DFT results

## (101) face of low cristobalite (SiO2) bearing 4.9 F atoms per nm², etch step (*O)SiF3 + CF2(g) → SiF3-CF2-*O (CF2 inserting into the Si-O back bond; once the site has reacted with 2 HF), simulation box with 1.63 nm² in-plane area
r²SCAN+rVV10 results
remark: charges from the smooth valence density
Bader charge of the reacting Si atom at the transition state: 3.25 e
Bader charge of the reacting O atom at the transition state: -1.44 e
Bader charge of the reacting C atom at the transition state: 1.18 e